compound & space group & method & result \\
\hline
SrCa₄Co₂N₄ & P4/ncc, No. 130 & r²SCAN & magnitude of C_Q(Ca) 3.32 MHz; Ca NQR frequency ν_NQR (highest line) 0.686 MHz; V_zz(Co) -3.55 ×10²¹ V/m²; EFG asymmetry parameter η at the Co site 0.81; magnitude of C_Q(Co) 36.1 MHz; Co NQR frequency ν_NQR (highest line) 7.18 MHz \\
Ca₂SnO₄ & Cmce, No. 64 & r²SCAN & conduction-band effective mass 0.44 m_0 \\